an O vacancy near the interface of amorphous Al2O3 on amorphous In3GaZn2O8 (5.4 Å into the amorphous In3GaZn2O8 from interface 1, at a site bonded to 3 In + 1 Zn) was studied in DFT-HSE06 (remark: one site in one model; one charge is only metastable; the glass itself may hold the carrier; not converged with the cell's size; a charge may be bound only by the small cell; this method missed its lab check), where its thermodynamic charge-state transition energy (+1/0) measured from the valence band top of amorphous In3GaZn2O8 equals 2.33 eV, its CTL (+1/0) depth below the a-In3GaZn2O8 CBM equals -0.07 eV, its thermodynamic charge-state transition energy (+1/0) measured from the valence band top of amorphous Al2O3 equals 2.20 eV and its CTL (+1/0) depth below the a-Al2O3 CBM equals 3.24 eV.
V_O with NH added, near the amorphous HfO2/amorphous In3GaZn2O8 interface (0.5 Å into the amorphous In3GaZn2O8 from interface 1) was studied in DFT-r2SCAN (remark: one site in one model; one charge is only metastable; the glass itself may hold the carrier; the passivant doesn't stay bonded at the defect; the same calculation in HSE06 missed its lab check), where its thermodynamic charge-state transition energy (+1/0) measured from the valence band top of amorphous In3GaZn2O8 equals -0.47 eV.